DFT-r2SCAN gives Ba2RhZrO6 [Fm-3m] a magnetisation μ0M of 0.085 T and a spin polarization at EF of -100 %. DFT-r2SCAN predicts that GdFeON [Pca21] has a minimum iron–nitrogen bond distance d_min of 1.88 angstrom and a minimum gadolinium–oxygen bond distance d_min of 2.23 angstrom. DFT-r2SCAN predicts that CrPdPt2 [P4/mmm] has an ε2^inter(0.5 eV) of 141, an ε2^inter(0.75 eV) of 63, an ε2^inter(1 eV) of 38, an ε2^inter(1.25 eV) of 31, an ε2^inter(1.5 eV) of 23 and an ε2^inter(2 eV) of 17. r2SCAN with spin–orbit coupling gives Ba(OH)2·H2O [Pmc2_1] a spin splitting of the valence band of 0.00 meV and a conduction-electron spin splitting of 0.00 meV.